Computed values

| Compound | Symmetry | Case | Functional | Remark | Result |
|---|---|---|---|---|---|
| N diffusing along the (10-11)[1-210] STGB of hcp Ru | - | - | r2SCAN | this method missed its lab check | ΔE_seg (reference: most stable solute site in bulk Ru, negative = segregation favored) -0.69 eV |
| AlClI* → AlI* + Cl* on Al/Rh-terminated RhAl(110) | - | - | r2SCAN+rVV10//rev-vdW-DF2 | this method puts whole depositions too far uphill; a pose with a barely broken bond is lower | ΔE_rxn (species adsorbed separately) 0.08 eV |
| wurtzite aluminium nitride | - | substitutional K on the Al site (KAl), direction-averaged, q = -2, n_def = 1e20 cm⁻³, carrier-phonon scattering not included | HSE06 (partly with r2SCAN force constants) + T-matrix and Boltzmann transport | the same calculation in r2SCAN missed its lab check on dopants that give free carriers; the defect's scattering is probably a little low | lattice thermal conductivity κL at room temperature for a boundary mean free path of 20 nm 26.4 W m-1 K-1; lattice thermal conductivity κL at room temperature for a boundary mean free path of 100 nm 50.5 W m-1 K-1; lattice thermal conductivity κL at room temperature for a boundary mean free path of 1000 nm 76.4 W m-1 K-1 |
| surface reaction Si(CH3)3_ads → Si(CH3)2_ads + CH3_ads over Ir(111) | - | - | rev-vdW-DF2 | - | Si–C distance in the transition state, breaking bond 2.04 angstrom; absolute value of the transition-state imaginary frequency, frozen slab 115 cm^-1; total net Bader charge of the adsorbed species in the TS geometry 0.58 e; ZPVE correction to the forward barrier height -0.04 eV |
| F-terminated amorphous Al2O3 (7.2 F nm⁻²) | - | N atom (bonded to 2 C and Si; one of 2 alike) of intact adsorbed SiH(NMe2)3, at a coverage of 0.90/nm² | HSE06 ΔSCF on r2SCAN+rVV10 geometries | its lab check passed, but had no case like this; one small patch, and a learned potential made the glass; the surface is metastable, as it has a lower form | N 1s core-electron binding energy (CEBE) from the adsorbate-free substrate's vacuum level on a scale anchored to one measured line 405.03 eV |
| dissociation of adsorbed Al(CH3)2BrCl into adsorbed Al(CH3)BrCl and CH3 on the Al-terminated Al3Ta(110) surface | - | - | harmonic transition-state theory on RPBE//rev-vdW-DF2 | only an estimate, as no saddle converged | decadic logarithm of the forward rate coefficient in s⁻¹ at 200 °C -0.3; decadic logarithm of the forward rate coefficient in s⁻¹ at 300 °C 1.8; decadic logarithm of the forward rate coefficient in s⁻¹ at 400 °C 3.3; log₁₀(k_−1/s⁻¹), reverse step, per site with θ = 1 for each reacting adsorbate, T = 300 °C -1.2 |
| vapor-phase oxidative addition (OA) step Ni(CO)3 + CH3OH → NiH(CH3O)(CO)3 | - | - | r2SCAN-D4//ωB97X-D3(BJ) | the same calculation in ωB97M-V missed its lab check on activation energies; a far lower saddle may exist | activation enthalpy at 298 K relative to the separated reactants on the singlet surface 145.4 kJ/mol |
| uncovered Mo(110) compared with a NH2/NH3 (3:1)-terminated AlN(0001) surface, one group per top Al atom | - | initial uptake of MoF6 with no inhibitor, 10 Pa precursor partial pressure | transition-state theory on optB88-vdW//r2SCAN+rVV10 (no better than guessing on published processes) | r2SCAN+rVV10 missed its lab check on sticking probabilities; first steps on ideal surfaces, not a film's selectivity; this approach missed its lab check on selectivity; uptake on AlN may be too low; uptake on Mo(110) may be too high | log10 of the relative uptake rate on Mo(110) versus AlN at 250 °C 5.9; log10 of the relative uptake rate on Mo(110) versus AlN at 400 °C 5.6; log10 of the relative uptake rate on Mo(110) versus AlN at 550 °C 5.4 |
| diamond-cubic Ge | Fd-3m | vacancy of Ge next to interstitial H, at the measured lattice, charge -1, atom: Ge with 1 H at 1.54 Å and 3 Ge at 2.43 to 2.44 Å, 1.5 Å from the defect | r2SCAN ΔSCF | such values missed their lab check; the ground state's spin is unsure; one k-point can split like atoms by about 0.3 eV | Ge 2p core-level binding energy shift from the defect-free crystal -0.30 eV; Ge 2p initial-state CLS vs. defect-free bulk -0.38 eV; screening contribution to the Ge 2p binding-energy shift with respect to the pristine crystal 0.08 eV |
| gas-phase dissociative ionization e⁻ + GaH2(OEt) → GaH2⁺ + OEt + 2 e⁻ | - | - | r2SCAN-D4//ωB97X-D3(BJ) | not checked against measurements; a structure keeps a stray imaginary mode | Eth (thermochemical, 0 K) 10.94 eV |
| wurtzite-structure Al0.83Sc0.17N with 2.08% of its cation sites occupied by Y | - | no applied stress, one SQS realization with cell contents Al39Sc8YN48 | r2SCAN+rVV10 | - | effective coordination of Al atoms 4.0; average bond distance of Al to its bonded neighbors 1.901 angstrom; effective coordination of Y atoms 4.0; average bond distance of Y to its bonded neighbors 2.169 angstrom; effective coordination of Sc atoms 4.0; average bond distance of Sc to its bonded neighbors 2.063 angstrom |
| amorphous form of Ga2O3 | - | Ga atom (bonded to 4 O; 3.80 Å from the defect) at an O vacancy holding two H (charge +2; as one H on metal and a hydroxyl; the missing O was bonded to 3 Ga; nearest metals Ga at 1.8 Å, Ga at 1.8 Å, Ga at 2.6 Å, Ga at 3.1 Å and Ga at 3.5 Å) | HSE06 on r2SCAN geometries | such values missed their lab check; a learned potential made the glass | ⁷¹Ga quadrupole coupling constant (C_Q) 23.0 MHz |